DFT results

Sm-Ag-Bi compound SmAgBi2 (space group P4/nmm); r²SCAN; intrinsic resistivity at 300 K: 23 μΩ-cm
platinum indium antimonide (Pt3In2Sb) (space group Cmcm); r²SCAN; intrinsic resistivity at 300 K: 13 μΩ-cm